Calculated properties

amorphous In-Ga-Zn oxide (In:Ga:Zn = 1:1:4), O atom (bonded to 1 In, 1 Ga and 2 Zn at 1.81 to 2.44 Å), defect-free, quenched sample 3 / HSE06 on r2SCAN geometries (remark: such values missed their lab check; a learned potential made the glass) / oxygen-17 quadrupolar coupling C_Q: 3.97 MHz
non-crystalline InGaZnO4 formed by cooling at 270 kelvin per picosecond, O atom (bonded to 2 In, 1 Ga and 1 Zn; 3.43 Å from the defect) at an O vacancy holding two H (charge 0; as two H on metals; the missing O was bonded to 1 In, 1 Ga and 2 Zn; nearest metals Ga at 1.9 Å, Zn at 2.1 Å, Zn at 3.1 Å, In at 3.3 Å and In at 3.4 Å) / r²SCAN (remark: such values missed their lab check; a learned potential made the glass; includes a lasting rearrangement of the glass) / oxygen-17 quadrupolar coupling C_Q: 2.93 MHz / asymmetry parameter η of the electric field gradient tensor: 0.75
amorphous 3:1:2 indium-gallium-zinc oxide, O atom (bonded to 3 In and 1 Zn; 3.82 Å from the defect) at an O vacancy holding one H (charge +1; as H on metal; the missing O was bonded to 3 In and 1 Zn; nearest metals Zn at 1.8 Å, In at 2.1 Å, In at 2.5 Å, In at 2.6 Å and Zn at 3.6 Å) / r²SCAN (remark: such values missed their lab check; a learned potential made the glass) / oxygen-17 quadrupolar coupling C_Q: 1.69 MHz / asymmetry parameter η of the electric field gradient tensor: 0.58
amorphous 3:1:1 indium-gallium-zinc oxide, O atom (bonded to 2 In, 1 Ga and 1 Zn at 1.97 to 2.15 Å), pristine, quenched model 2 / LAK on r2SCAN geometries (remark: such values missed their lab check; a learned potential made the glass) / oxygen-17 quadrupolar coupling C_Q: 2.39 MHz
amorphous In-Ga-Zn oxide (In:Ga:Zn = 1:3:2), O atom (bonded to 2 Ga and 1 Zn; 3.90 Å from the defect) at interstitial H (charge +1; as a hydroxyl; nearest metals Zn at 2.4 Å, Zn at 2.5 Å, Ga at 2.6 Å, Zn at 2.7 Å and In at 2.7 Å) / r²SCAN (remark: such values missed their lab check; a learned potential made the glass) / oxygen-17 quadrupolar coupling C_Q: 5.25 MHz / asymmetry parameter η of the electric field gradient tensor: 0.28
amorphous 4:1:1 indium-gallium-zinc oxide, O atom (bonded to 3 In at 2.08 to 2.13 Å), pristine, quenched model 3 / HSE06 on r2SCAN geometries (remark: such values missed their lab check; a learned potential made the glass) / oxygen-17 quadrupolar coupling C_Q: 5.68 MHz
amorphous 4:2:3 indium-gallium-zinc oxide, O atom (bonded to 2 Ga and 2 Zn; 2.71 Å from the defect) at an O vacancy holding one H (charge -1; as H on metal; the missing O was bonded to 2 In and 2 Zn; nearest metals In at 2.1 Å, Zn at 2.2 Å, Zn at 2.3 Å, In at 2.4 Å and In at 2.8 Å) / LAK on r2SCAN geometries (remark: such values missed their lab check; a learned potential made the glass; it may ionize in a larger cell; metals trap two of the electrons, and in HSE06 such forms are almost never as stable as charge +1) / oxygen-17 quadrupolar coupling C_Q: -2.90 MHz
amorphous In-Ga-Zn oxide (In:Ga:Zn = 2:3:1), O atom (bonded to 3 In at 2.09 to 2.16 Å), defect-free, quenched sample 1 / LAK on r2SCAN geometries (remark: such values missed their lab check; a learned potential made the glass) / oxygen-17 quadrupolar coupling C_Q: 3.53 MHz
amorphous In2O3, O atom (bonded to 3 In; 3.08 Å from the defect) at an O vacancy holding one H (charge +1; as H on metal; the missing O was bonded to 3 In; nearest metals In at 2.0 Å, In at 2.2 Å, In at 2.5 Å, In at 3.2 Å and In at 3.7 Å) / LAK on r2SCAN geometries (remark: such values missed their lab check; a learned potential made the glass) / oxygen-17 quadrupolar coupling C_Q: 4.88 MHz
amorphous In-Ga-Zn oxide (In:Ga:Zn = 2:1:1), O atom (bonded to 3 In and 1 Zn at 1.96 to 2.42 Å), defect-free, quenched sample 6 / r2SCAN with semicore states (remark: such values missed their lab check; a learned potential made the glass) / oxygen-17 quadrupolar coupling C_Q: 3.22 MHz
indium zinc oxide (amorphous, 2 In per 1 Zn), O atom (bonded to 2 In and 2 Zn; 3.86 Å from the defect) at an O vacancy holding one H (charge -1; as H on metal; the missing O was bonded to 3 In and 1 Zn; nearest metals Zn at 1.8 Å, In at 1.8 Å, In at 2.2 Å, Zn at 2.9 Å and In at 3.2 Å) / HSE06 on r2SCAN geometries (remark: such values missed their lab check; a learned potential made the glass; it may ionize in a larger cell; metals trap two of the electrons, and in HSE06 such forms are almost never as stable as charge +1) / oxygen-17 quadrupolar coupling C_Q: 2.36 MHz
amorphous 5:1:6 indium-gallium-zinc oxide, O atom (bonded to 3 In and 1 Zn; 3.14 Å from the defect) at an O vacancy (charge 0; the missing O was bonded to 2 In and 2 Zn; nearest metals Zn at 1.7 Å, In at 1.8 Å, In at 2.0 Å, Zn at 2.4 Å and Zn at 3.1 Å) / HSE06 on r2SCAN geometries (remark: such values missed their lab check; a learned potential made the glass) / oxygen-17 quadrupolar coupling C_Q: -1.80 MHz